We ran DFT-LDA on orthorhombic Cu2GeS3 [Imm2] (remark: doubtful: it includes the strain energy of another functional's geometry) and found that its formation enthalpy is -0.4 eV per atom. Experiment gives Cu2GeS3 (Cc) a formation enthalpy of -226 kJ/mol, or -0.39 eV/atom (298 K, EMF).
When cubic Be4IrAl [F-43m] is calculated with SevenNet-0+D3(BJ) (machine-learned potential), the formation enthalpy is -0.5 eV per atom.
When trigonal HfTiSn2C4 [P3m1] is calculated with optB86b-vdW (remark: doubtful: it includes the strain energy of another functional's geometry), the formation enthalpy is 0.3 eV per atom.
When hexagonal LiAgSe [P63/mmc] is calculated with r²SCAN+D3(BJ) (remark: doubtful: it includes the strain energy of another functional's geometry), the formation enthalpy is -0.6 eV per atom.
When orthorhombic La2HfN [Immm] is calculated with DFT (r2SCAN), the formation enthalpy is -0.8 eV per atom.
We ran PET-OMat-S (machine-learned potential) on monoclinic Ge5Si3 [Cm] and found that its formation enthalpy is 0.0 eV per atom.
We ran hybrid DFT (HSE06) on hexagonal K2ZrH6 [P-62m] and found that its formation enthalpy is -0.4 eV per atom.
We ran DFT (PBEsol) on tetragonal LaMn2Ga2 [I4/mmm] (remark: not the ground state) and found that its formation enthalpy is -0.2 eV per atom.
When GaAl2As2Sb [I-4m2] is calculated with DFT-LDA, the formation enthalpy is -0.3 eV per atom.
When SrCaRhGa [R3m] is calculated with MS-B86bl (remark: doubtful: it includes the strain energy of another functional's geometry), the formation enthalpy is -0.5 eV per atom.
When MgHg2ZnS4 [R3m] is calculated with DFT (PBEsol), the formation enthalpy is -0.6 eV per atom.
We ran PBEsol+D3(BJ) on tetragonal AgIn2BiS2 [I-4m2] (remark: doubtful: it includes the strain energy of another functional's geometry) and found that its formation enthalpy is -0.2 eV per atom.
When monoclinic Pt3S4TeSe [Cm] is calculated with optB88-vdW (remark: doubtful: it includes the strain energy of another functional's geometry), the formation enthalpy is -0.4 eV per atom.
When La2Cu2In [Immm] is calculated with DFT (r2SCAN), the formation enthalpy is -0.4 eV per atom.
We ran PET-MAD-S 1.6 (machine-learned potential) on rhombohedral Li2MgHgF6 [R3] and found that its formation enthalpy is -2.9 eV per atom.
We ran DFT (r2SCAN) on orthorhombic Ba2SrCa [Cmmm] and found that its formation enthalpy is 0.0 eV per atom.